DFT results

amorphous 4:1:1 indium-gallium-zinc oxide, Ga atom (neighbours O at 1.83, 1.90 and 1.94 Å; nearest metal In at 2.66 Å; 3.15 Å from the defect) with the most spin in its sphere at an O vacancy holding one H (charge 0; as H on metal; the missing O was bonded to 3 In; nearest metals In at 1.9 Å, In at 2.3 Å, In at 2.8 Å, In at 3.1 Å and Ga at 3.1 Å) by HSE06 on r2SCAN geometries (remark: not checked against measurements; a learned potential made the glass; the structure isn't a minimum in HSE06; this method's Ga and In couplings were 30 to 70% too small in two measured radicals; the isotropic part lacks core polarization; this form is never the stable one in HSE06) → isotropic average Tr(A)/3 of the ⁶⁹Ga hyperfine tensor 1025 MHz, ⁶⁹Ga principal HFCC (smallest in magnitude) 969 MHz, intermediate-magnitude ⁶⁹Ga A-tensor principal component 976 MHz, principal ⁶⁹Ga HFCC (largest in magnitude) 1131 MHz
beta-Ga2O3 in C2/m, no. 12, Ga-site Os, charge +1, spin 1, on the Ga site with 6 O at a mean 2.00 Å, about Cs symmetry, nucleus: O with 2 Ga at 1.86 to 1.97 Å and 1 Os at 1.99 Å, 1.99 Å from the atom with the most spin, mean of 2 alike by DD-PBE0 on HSE06 geometries → ¹⁷O hyperfine coupling (A_xx + A_yy + A_zz)/3 -4.75 MHz, ¹⁷O dipolar hyperfine coupling T (A∥ = a_iso + 2T) -6.78 MHz, eQV_zz/h at the ¹⁷O nucleus 4.88 MHz, local spin population from Voronoi analysis 0.078 electrons
tetragonal TiAlN2 in I41/amd, no. 141, interstitial He atom, favoured site, nearest neighbours of He being 2 Ti, 4 N and 2 Al by r²SCAN (remark: rough, from a coarse k-mesh) → Ω_rel 6.0 Å3
amorphous 1:2:1 indium-gallium-zinc oxide, O atom (bonded to 1 In, 1 Ga and 2 Zn at 1.92 to 2.19 Å), melt-quench model no. 6, without defects by HSE06 on r2SCAN geometries (remark: such values missed their lab check; a learned potential made the glass) → ¹⁷O quadrupole coupling C_Q (eQV_zz/h) -1.95 MHz